Computed values

1. SnAg2Br4Cl2 (I4/mmm): MACE-MPA-0 (machine-learned potential) (remark: doubtful: it relaxed to a cell whose proportions differ from the given one's by over 8%) formation energy -0.51 eV per atom
2. Al3P2As (P-3m1): GGA-PBEsol formation energy -0.32 eV per atom
3. AlBe3 (P-6m2): r²SCAN (remark: doubtful: it relaxed to a cell whose proportions differ from the given one's by over 8%) formation energy 0.35 eV per atom
4. GaRe4Y2GeC2 (Amm2): GGA-PBEsol formation energy -0.28 eV per atom